DFT results

At the r2SCAN+rVV10 level, HfS3 [#11] (spin-paired calculation) shows an energy of formation of -1.39 eV/atom.